Calculated properties

r2SCAN+rVV10 run on (C2H10N2)(Br2)Br2 (space group C2/m) finished: net magnetization = 0.00 μ_B/atom